compound	system	functional	remark	initial-state part of the N 1s shift (relative to N bonded to 2 C and Hf in gaseous Hf(NEtMe)4, after adding the adsorbate-free surface's work function) [eV]
uncovered (111) face of aluminum	N atom (bonded to 2 C and Hf; one of 2 alike) of intact adsorbed Hf(NEtMe)4, surface concentration Γ = 0.69 nm⁻²	r2SCAN ΔSCF on r2SCAN+rVV10 geometries	not checked against measurements	1.54